First-principles data

hybrid DFT (HSE06) run on monoclinic zirconium oxide in P2_1/c, monoclinic, Ta-Cl pair (Ta_Zr–Cl_O), charge -1, spin 1/2, on the O site with 3 Zr at a mean 2.09 Å, about C1 symmetry, nucleus: O with 3 Zr at 2.08 to 2.27 Å and 1 Ta at 2.16 Å, 2.16 Å from the atom with the most spin (remark: this charge is never the stable one) finished: isotropic hyperfine parameter a for ¹⁷O = 0.31 MHz, anisotropic part b of the ¹⁷O hyperfine interaction (A∥ = a_iso + 2b) = -4.29 MHz, ¹⁷O quadrupole coupling constant = -1.87 MHz, asymmetry parameter of the electric-field-gradient (EFG) tensor = 0.50, spin-up minus spin-down electron count in the atom's Voronoi cell = 0.040 electrons, integrated p spin density inside the atomic PAW sphere = 0.009 electrons
RPBE//rev-vdW-DF2 run on reaction Hf(N(CH3)2)3(NH)* → Hf(N(CH3)2)2(NH)* + N(CH3)2* on Hf/N-terminated HfN(100) finished: reaction barrier measured from the adsorbed reactant = 0.95 eV
optB88-vdW//rev-vdW-DF2 run on Rh(EtCp)(cod) adsorbed on Rh(111) precovered with 7.6 O per nm², 1.57 nm² cell, cod: 1,5-cyclooctadiene (remark: the same calculation in rev-vdW-DF2 missed its lab check on clean surfaces; includes a transfer of charge that depends on the cell, and is probably overstated; the layer has a lower arrangement that the search missed; the search may have missed a lower arrangement of the layer; it binds differently on the clean surface) finished: adsorption energy penalty vs. the clean surface (positive = weaker binding) = -0.03 eV
harmonic transition-state theory on r²SCAN+rVV10//rev-vdW-DF2 run on reaction Ir(acac)(CO)2* → Ir(acac)(CO)* + CO* on Ir(111) precovered with 5.6 CO per nm², 1.61 nm² cell, acac: acetylacetonate (remark: the same calculation in rev-vdW-DF2 missed its lab check on clean surfaces' barriers; may be too fast, as any rise to the separated fragments isn't counted) finished: log10(k1/s⁻¹), forward step, T = 200 °C = 7.0, log10(k1/s⁻¹), forward step, T = 300 °C = 8.2, log10(k1/s⁻¹), forward step, T = 400 °C = 9.0, log10(sr) at 300 °C, with sr the reactive sticking coefficient without blocking by the layer = 0.0
HSE06 ΔSCF on r²SCAN geometries run on Ga-Zn-O in the amorphous phase (Ga:Zn at. ratio 1:1), O atom (of those within 4 Å) whose 1s level changes most at an O vacancy holding one H (charge +1) (remark: not checked against measurements; a learned potential made the glass; without the cell's charged background, about 0.2 eV higher per unit of positive charge; some sites include a lasting rearrangement of the glass) finished: mean core-level binding-energy shift ΔEB of O 1s (4 sites bonded to 1 Ga and 2 Zn, zero at the O average of the defect-free film) = -0.14 eV
PBE0-D3(BJ)/SMD//B3LYP-D4 run on the aqueous cleavage of the Si-P bond of SiH2(OH)-PH2 (a cluster model of phosphorus-doped silicon) by OH⁻ with N(CH3)4⁺, 3 further explicit waters, etchant at 1 mol/L, its parts already together, associative path (remark: this method missed its lab check; in ωB97M-V/SMD it lies below a neighboring minimum, so is no barrier from that side) finished: ΔG of TS2 vs. separated reactants (Si–P cleavage, 25 °C) = 3.2 kJ mol⁻¹
HSE06-D3(BJ)//r²SCAN+rVV10 run on CuCl(110), ligand transfer Cl* + Hdmae → dmae* + HCl (dmae = 2-dimethylaminoethoxide), which hands dmae to a top Cu atom (originally bonded to 3 Cl), simulation cell with a 1.60 nm² cross-section parallel to the surface (remark: r2SCAN+rVV10 missed its lab check on barriers; a bond has opened before the start, over an unknown barrier; a lower path may exist; other bonds change too; the product has a lower form; the saddle may be that of another motion; the whole slab distorted, so it may not be the real surface) finished: effective barrier including desorption, defined as the largest rise from any state to a later state = 2.49 eV
harmonic transition-state theory on r²SCAN+rVV10//rev-vdW-DF2 run on H2* → 2 H* on silicon-terminated tetragonal WSi2(112) precovered with 9.6 chlorine atoms per square nanometre, 1.24 nm² of surface per periodic cell (remark: the same calculation in rev-vdW-DF2 missed its lab check on clean surfaces' barriers; the surface itself rearranges; the layer rearranges into a lower form than its reference; the barrier may be far too high, as the path may not begin at the reactant's lowest pose; the saddle has no imaginary mode on a rigid slab; counts from the reactant's rearranged layer; the search may have missed a lower arrangement of the layer; may include a further rebuilding of the surface; DFT didn't follow the whole path) finished: base-10 logarithm of the per-site reverse rate constant in s⁻¹ at 300 °C and unit coverages = 5.5
r²SCAN+rVV10 on r²SCAN geometries run on Co atom inserted into amorphous Hf2Si2O5N2, charge state +2, averaged over cells (remark: not checked against measurements; a learned potential made the glass) finished: energy barrier to migrate 10 Å from the most stable site = 2.35 eV
binary-encounter-Bethe (BEB) theory on G0W0 levels//ωB97X-D3(BJ) run on gaseous PHMe, name: hydrido(methyl)phosphorus (remark: this method missed its lab check) finished: maximum total EI cross section = 7.59 Å²
HSE06 ΔSCF run on amorphous Al2O3 on amorphous In3GaZn2O8, O atom (bonded to 1 H at 0.96 Å, 1 Al at 1.91 Å and 1 In at 2.11 Å; bonded to the added H; 0.6 Å into the amorphous In3GaZn2O8 from the interface) at an In vacancy with added 2 H (charge -1; 2.0 Å into the amorphous In3GaZn2O8 from the interface) in a stack (remark: atoms' shifts narrowly missed their lab check; one small model of the interface) finished: O 1s core-electron binding energy shift (ΔCEBE), zeroed at the interior average of the amorphous In3GaZn2O8 film without the defect = 1.10 eV
rev-vdW-DF2 run on Ni(Me-amd) adsorbed on Si-terminated NiSi2(111) precovered with 15.6 Si per nm², 1.15 nm² cell, Me-amd: N,N'-dimethylacetamidinate (remark: the surface itself rearranges; the layer rearranges into a lower form than its reference) finished: d_min(Ni–Si), adsorbate Ni to surface Si = 2.35 Å, d_min(N–Si), adsorbate N to surface Si = 1.79 Å, adsorbate Ni–N bond length = 1.97 Å, maximum C-N bond length within the adsorbate = 1.47 Å, adsorbate C–C bond length = 1.51 Å
transition-state theory on r²SCAN+rVV10 run on one Na adatom on H/Si(100)-(2×1) with H–Si–Si–H dimers (remark: this method missed its lab check on barriers; may depend on the cell and k-mesh; only a scale, as the barrier is under 3 kT) finished: single-path hopping rate in the most favourable direction at 25 °C = 4.3e+10 s⁻¹, single-path hopping rate in the most favourable direction at 100 °C = 7.8e+10 s⁻¹, single-path hopping rate in the most favourable direction at 250 °C = 1.5e+11 s⁻¹, single-path hopping rate in the most favourable direction at 400 °C = 2.3e+11 s⁻¹
DD-PBE0 on HSE06 geometries run on wurtzite GaN in P63mc, Mn on Ga's site next to a vacancy of Ga, charge +2, spin 5/2, about Cs symmetry, nucleus: Ga with 4 N at 1.93 to 1.94 Å, 4.53 Å from the atom with the most spin, mean of 2 alike (remark: a state with opposed spins is lower; the ground state is unsure; the isotropic part lacks core polarization) finished: gallium-69 contact hyperfine constant = -20.6 MHz, axial hyperfine coupling constant b of ⁶⁹Ga (with A∥ = a + 2b) = -0.22 MHz
rev-vdW-DF2//r²SCAN+rVV10 run on F-covered ZrN(100) at a coverage of 28.6 F atoms/nm², starting from the clean surface, reaction F(g) → F(surface), simulation cell with a 0.84 nm² cross-section parallel to the surface (remark: not checked against measurements; a rebuilt layer, which a real surface needn't reach; its electronic state is in doubt; the slab may be too thin) finished: ΔEr averaged over coverage from 0 to this value = -5.21 eV
DFT (r2SCAN) run on orthorhombic hafnium dioxide in Pca2_1, orthorhombic, H-C pair (H_i–C_O), charge +1, at a 3-fold site of O, C1 symmetry, local vibrational mode: the 4th highest of 4, a bend or wag of H across its bond to C (remark: its lab check passed, but had no case like this; may lie within the host's longitudinal optical band) finished: harmonic wavenumber ν̃ = 805 cm^-1